Compound & Symmetry & System & Method & Remark & Result \\
\hline
Ni5Ge & Cmmm & (100)-oriented surface, 5.3-Å-thick slab & DFT-PBEsol & - & work function Φ 5.00 eV \\
SnSiGe2 & Pmc21 & Al substituting for Sn (site 2 of 2), 1 in 8 & r²SCAN+rVV10 & doubtful & energy of substitution -0.15 eV \\
Li2HfCl6 & R-3 & sheet, 1 layer & rVV10 & - & enthalpy of formation -2.00 eV/atom \\
CoCuAl2 & Fm-3m & (110)-oriented surface, 10.2-Å-thick slab & DFT (LDA) & - & work function Φ 4.93 eV \\
InSbSe & Pm & sheet, 2 layers & r²SCAN+rVV10 & doubtful & ionization energy 4.86 eV \\
Ca3Pt2Ga9 & C2/m & neutral Ga vacancy (5-fold site), 28-atom cell & DFT-r2SCAN & - & mean radial displacement of the defect's first coordination shell (positive outward) -0.027 angstrom; largest displacement of a host atom 0.388 angstrom \\
K2SrCr2O8 & R-3m & V_{Sr} (q = 0) center, 52-atom supercell & DFT-r2SCAN & doubtful: the cell's symmetry or starting geometry may have kept it from a lower structure & mean radial displacement of the defect's first coordination shell (positive outward) 0.116 angstrom; largest displacement of a host atom 0.116 angstrom \\
LaPd4Sn2 & I4/mcm & (101) surface, 14.6 Å film & DFT-HSE06 & - & DOS near EF (about ±0.2 eV) 0.412 states/eV per atom \\
Ag12Zn3Ga & P4/mmm & neutral Ag vacancy (site 4 of 5), 32-atom cell, from the pure elements & DFT-PBEsol & - & formation energy 0.79 eV \\
Ti2Sn3S6Se4 & P3m1 & Se_{S} (q = 0) center (site 4 of 6), 45-atom supercell, elemental reference states & MACE-MPA-0+D3(BJ) (machine-learned potential) & - & formation energy 0.26 eV \\
CdHg2Te3 & P3m1 & - & DFT (LDA) & - & calculated E_LUMO − E_HOMO 0.000 eV \\
K3SiTe3 & C2/m & V_{Si} (q = 0) center, 28-atom supercell & DFT-HSE06 & - & calculated max. energy gap near EF 1.463 eV; calculated E_LUMO − E_HOMO 1.463 eV \\
RhCo3 & R-3m & Ni_{Co} center (site 4 of 4), 16.7% Ni doping & MGGAC & - & DOS near EF (about ±0.4 eV) 0.782 states/eV per atom; spin polarization near EF -55.37 %; net μ_spin per cell 11.52 μB; largest on-site spin moment 2.037 μB \\
Zr2Pt2Ga & C2/c & (100) surface, 13.3 Å film & DFT (LDA) & - & DOS near EF (about ±0.2 eV) 0.781 states/eV per atom \\
HfTaVSi6 & P2 & - & DFT-HSE06 & - & DOS near EF (about ±0.4 eV) 0.219 states/eV per atom \\
ZrNbGa & P4/nmm & (100)-oriented surface, 7.6-Å-thick slab & DFT-PBEsol & - & work function Φ 3.77 eV \\
SnSi13 & Imm2 & neutral Sn interstitial, 28-atom cell, Si-rich & DFT-PBEsol & - & formation energy 2.40 eV \\
Ca2Pt2Ge & Fdd2 & (100)-oriented surface, 9.7-Å-thick slab & optB88-vdW & - & DOS near EF (about ±0.2 eV) 0.565 states/eV per atom \\
Hf2Zr2N3 & C2/m & - & DFT-r2SCAN & - & a 10.78 angstrom; b 3.247 angstrom; c 5.536 angstrom; ρ 10.19 g/cc; mean distance to the closest neighbouring atom 2.227 angstrom; conventional unit cell angle β 102.1 degrees \\
Cu2HgSiSe4 & Pmn21 & Fe substituting for Si, 1 in 4 & DFT-HSE06 & - & calculated max. energy gap near EF 0.811 eV; calculated E_LUMO − E_HOMO 0.000 eV; net μ_spin per cell 4 μB; largest on-site spin moment 3.726 μB \\
In6Bi2SbSe3 & C2/m & - & DFT (LDA) & doubtful: the cell and its end members may not have kept one structure & ΔE_mix vs. P4/mmm In2SbSe and P4/mmm In2BiSe -0.026 meV atom⁻¹ \\
Hg2ZnSTe2 & Cm & - & DFT-HSE06 & - & calculated E_LUMO − E_HOMO 0.161 eV \\
Mn2CoAl & F-43m & Pd_{Co} center, substituted fraction x = 1/8 & DFT-HSE06 & doubtful: the moment doesn't fit the electron count, so bands are partly filled on this k-mesh & calculated E_LUMO − E_HOMO 0.000 eV; net μ_spin per cell 66 μB; largest on-site spin moment 3.824 μB \\
Ba3AsPO2Se6 & P3m1 & - & MS1 & - & enthalpy of formation -1.52 eV/atom \\